DFT results

Crystal  Space group  measured  Method  Result
BiAl3O6  P-3  -  r2SCAN+rVV10  shear modulus 52 GPa; Young's modulus 126 GPa
Ca2C  Fm-3m  -  r²SCAN  formation energy 0.23 eV/atom
UO2Cl  C2/m  UO2Cl (phase not stated): formation enthalpy -1171.1 kJ/mol (298.15 K)  r2SCAN+rVV10  formation energy -3.10 eV/atom
SbBO3  R3m  -  r2SCAN+rVV10  density 4.77 g/cm³; cohesive energy 5.44 eV/atom